With r²SCAN on HSE06 geometries, we obtain for a B substitutional on Ga neighboring a Cd substitutional on Ga (BGa–CdGa) in wurtzite gallium nitride (charge 0, spin 1/2, about C1 symmetry, nucleus: Ga with 4 N at 1.93 to 2.00 Å, 4.39 Å from the atom with the most spin) (remark: the isotropic part lacks core polarization; in a test radical the isotropic part was over 25% off the all-electron value) an isotropic hf interaction constant a of ⁶⁹Ga of 2.36 MHz and a Ga-69 dipolar hyperfine constant A_dip (A∥ = A_iso + 2A_dip) of 6.80 MHz.